* Nb2TaO6 (space group P42/mnm, tetragonal), (001)-oriented surface: r2SCAN γ_surf 1.30 J m-2
* TiMgDy2O6 (space group R3m, rhombohedral), (11-26)-oriented surface: r2SCAN γ_surf 0.85 J m-2
* CuBSe2 (space group Pna21, orthorhombic), (010)-oriented surface: r2SCAN γ_surf 0.25 J m-2
* AlFePrNaO6 (space group P21/m, monoclinic), (111)-oriented surface: r2SCAN γ_surf 1.16 J m-2
* Sc2PbO4 (space group Pnma, orthorhombic), (001)-oriented surface: r2SCAN γ_surf 0.69 J m-2
* Tl6HgCs6Ge6 (space group R-3, rhombohedral), (02-21)-oriented surface: PBEsol γ_surf 0.25 J m-2
* Al5BO5 (space group R3, rhombohedral), (0001)-oriented surface: r2SCAN (remark: may be polar) γ_surf 1.49 J m-2
* Bi2Sb2Te3 (space group R-3m, rhombohedral), (10-14)-oriented surface: r²SCAN+rVV10 γ_surf 0.49 J m-2